Computed values

## NbGa$_3$/AlN(000$\bar{1}$) stack
r2SCAN results
interface energy per unit area: 1.86 J m-2

## crystalline TiWC$_2$/a-HfO$_2$ gate stack, with 4.5 O/nm² at the interface
r2SCAN results
remark: a learned potential made the glass; this method failed its lab check
effective work function: 4.052 eV

## MoSe$_2$(0001) [P6$_3$/mmc] deposited on AgBr(100) [Fm$\bar{3}$m]
r²SCAN+rVV10 with HSE06 band edges results
ΔE$_v$ (film relative to the substrate): 0.25 eV
ΔE$_c$ (film relative to the substrate): -0.29 eV

## AgInS$_2$(101) [I$\bar{4}$2d] deposited on ZnSnP$_2$(101) [I$\bar{4}$2d], lattice match 2
r²SCAN+rVV10 with HSE06 band edges results
remark: this method missed its lab check
ΔE$_v$ (film relative to the substrate): -0.32 eV
ΔE$_c$ (film relative to the substrate): -0.58 eV

## P63/mmc Hf3Al3C5(0001) on P21/m TiS3(001)
r²SCAN+rVV10 results
remark: this method failed a lab check: work of separation
ideal work of separation (W$_{sep}$): 2.15 J m-2

## SiO$_2$(01$\bar{1}$1) [P3$_2$21]/Ti(10$\bar{1}$0) [P6$_3$/mmc] junction
r²SCAN+rVV10 results
remark: an idealized interface; this method failed its lab check
inverse interfacial capacitance density including ionic relaxation: -1.8 m²/F
added EOT (electronic + ionic response): -0.6 Å

## Pn-3m Cu2O(111) on P-3m1 Ba5Nb4O15(0001)
r²SCAN+rVV10 results
ideal work of separation (W$_{sep}$): 0.99 J m-2
d$_{min}$ (film–substrate): 1.91 Å
interface dipole: 2.48 eV

## film of NiSb$_2$(010) [Pnnm] on MgGeN$_2$(010) [Pna2$_1$]
r²SCAN+rVV10 with HSE06 band edges results
remark: this method failed a lab check: a barrier's change between two metals on one substrate
φ$_{Bn}$: 1.86 eV
φ$_{Bp}$: 2.31 eV

## CdSnAs$_2$(110) [I$\bar{4}$2d] deposited on BeS(110) [F$\bar{4}$3m]
r²SCAN+rVV10 with HSE06 band edges results
ΔE$_v$ (film relative to the substrate): 1.61 eV
ΔE$_c$ (film relative to the substrate): -2.27 eV

## a-B$_2$Si$_2$O$_7$/ML MoS$_2$
r²SCAN with hybrid band edges results
remark: a learned potential made the glass; this method failed its lab check
CBO (insulator minus the semiconductor): 3.358 eV
VBO (barrier for holes from the semiconductor into the insulator): 4.98 eV

## Lu$_3$Si$_5$/Si(111) stack, with segregated As
r2SCAN results
interface energy per unit area: 0.25 J m-2

## Ru on ZnTe(001)
r²SCAN with HSE06 band edges results
remark: this method failed a lab check: a barrier's change between two contacts on one III–V crystal; this method failed a lab check: a barrier's change between two nitrides or other such compounds on Si or Ge
φ$_{Bn}$: 1.49 eV
φ$_{Bp}$: 0.46 eV